Calculated properties

Task: estimate the GFN1-xTB (tight binding) result for SnSi7C8 (Pm) (+1.5% biaxial strain in the (001) plane).
Answer: hole mass (harmonic mean over directions) 1.270 m_e, energy relative to the unstrained cell 7.464 meV/atom and mean in-plane stress, positive in tension 6.753 GPa

Q: What does DFT (PBE) give for CsYMoWO8 (P3m1) (remark: doubtful)?
A: The hole mass (harmonic mean over directions) is 3.762 m_e.

Q: What does DFT (PBE) give for BaCaHf2O6 (Imm2) (remark: doubtful)?
A: The hole mass (harmonic mean over directions) is 2.342 m_e.

Q: What does r2SCAN meta-GGA give for wurtzite gallium(III) phosphide (P6<sub>3</sub>mc) ((0001)-plane biaxial strain: +1.5%, cell clamped out of plane)?
A: The hole mass (harmonic mean over directions) is 0.276 m_e, the energy relative to the unstrained cell is 6.166 meV/atom and the mean in-plane stress, positive in tension is 3.142 GPa.
Experimentally, unstrained GaP (F-43m) has a hole mass of 0.6 m_e (weighted average).

Q: What does DFT (PBE) give for tantalum vanadium oxide (Ta<sub>3</sub>VO<sub>10</sub>) (Amm2) ([001]–[100] shear strain: +3%) (remark: doubtful)?
A: The hole mass (harmonic mean over directions) is 6.432 m_e.

Q: What does GLLB-SC give for ordered MoTe<sub>0.75</sub>S<sub>1.25</sub> (Cm) ((100)-plane biaxial strain: -1.5%, cell clamped out of plane)?
A: The hole mass (harmonic mean over directions) is 3.330 m_e.

Task: estimate the DFT (PBEsol) result for KFeSe2 (C2/c) (remark: doubtful: the gap is so narrow that the bands may be inverted).
Answer: hole mass (harmonic mean over directions) 0.955 m_e

Task: estimate the DFT (PBEsol) result for sodium indium sulfide (Na<sub>5</sub>InS<sub>4</sub>) (P2<sub>1</sub>/m) (+1.5% (010) biaxial strain).
Answer: hole mass (harmonic mean over directions) 0.650 m_e, energy relative to the unstrained cell 0.825 meV/atom and mean in-plane stress, positive in tension 0.522 GPa

Task: estimate the DFT (PBEsol) result for ferroelectric orthorhombic hafnium dioxide.
Answer: hole mass (harmonic mean over directions) 1.905 m_e

Task: estimate the RPBE result for ordered W<sub>0.5</sub>Mo<sub>0.5</sub>O<sub>2</sub> (Cm).
Answer: hole mass (harmonic mean over directions) 0.486 m_e

Q: What does DFT-LDA give for lithium niobium bismuth oxide (Li<sub>2</sub>NbBiO<sub>6</sub>) (R3)?
A: The hole mass (harmonic mean over directions) is 1.992 m_e, the shear modulus (Hill average) is 33.18 GPa, the Young's modulus (Hill average) is 87.35 GPa, the elastic constant C11 is 173.3 GPa and the elastic constant C12 is 89.63 GPa.

Q: What does DFT (PBEsol) give for calcium lead titanium oxide (CaPb<sub>2</sub>Ti<sub>3</sub>O<sub>9</sub>) (P4mm)?
A: The hole mass (harmonic mean over directions) is 0.673 m_e.

Q: What does DFT (PBEsol) give for Ge3Sn3N8 (Pm) (remark: doubtful)?
A: The hole mass (harmonic mean over directions) is 1.601 m_e.

Q: What does mBJ give for magnesium aluminum gallium oxide (Mg<sub>2</sub>AlGa<sub>3</sub>O<sub>8</sub>) (R-3m)?
A: The hole mass (harmonic mean over directions) is 1.701 m_e.

Q: What does DFT (PBEsol) give for scandium thiophosphate (ScPS<sub>4</sub>) (I-4)?
A: The hole mass (harmonic mean over directions) is 1.052 m_e.

Task: estimate the r2SCAN+D3(BJ) result for Au<sub>3</sub>ClCsSb (P3m1) (remark: doubtful: it relaxed to a cell whose proportions differ from the given one's by over 8%).
Answer: hole mass (harmonic mean over directions) 0.319 m_e

Q: What does vdW-DF-C09 give for LiNOSi (Pca2<sub>1</sub>) (-1.2% [010] uniaxial strain)?
A: The hole mass (harmonic mean over directions) is 2.012 m_e, the energy relative to the unstrained cell is 0.683 meV/atom and the uniaxial stress, positive in tension is -1.853 GPa.

Task: estimate the TPSS result for SnSiO4 (P21/c) (-1% uniaxial strain along [100]).
Answer: hole mass (harmonic mean over directions) 1.435 m_e, energy relative to the unstrained cell 0.859 meV/atom and uniaxial stress, positive in tension -2.517 GPa

Q: What does r2SCAN meta-GGA give for HfO<sub>8</sub>SiSn<sub>2</sub> (R3m)?
A: The hole mass (harmonic mean over directions) is 3.163 m_e.

Task: estimate the DFT (PBE) result for rock-salt lead(II) selenide.
Answer: hole mass (harmonic mean over directions) 0.131 m_e
Experiment gives it a hole mass of 0.34 m_e (300 K).

Q: What does rSCAN give for Cu<sub>3</sub>NbS<sub>2</sub>Se<sub>2</sub> (Cmm2)?
A: The hole mass (harmonic mean over directions) is 0.675 m_e.

Task: estimate the PBE+D3(BJ) result for antimony sulfobromide (SbSBr) (Pnma) (+2% (010) biaxial strain).
Answer: hole mass (harmonic mean over directions) 0.814 m_e, energy relative to the unstrained cell 2.290 meV/atom and mean in-plane stress, positive in tension 0.722 GPa

Task: estimate the DFT (PBEsol) result for ordered Ga<sub>0.75</sub>Al<sub>0.25</sub>P (P3m1) (-1% [0001] uniaxial strain).
Answer: hole mass (harmonic mean over directions) 0.298 m_e, energy relative to the unstrained cell 1.152 meV/atom and uniaxial stress, positive in tension -1.739 GPa

Q: What does WC give for trigonal ordered Al0.5In0.5GaO3 (P-3m1) (remark: doubtful)?
A: The hole mass (harmonic mean over directions) is 1.827 m_e.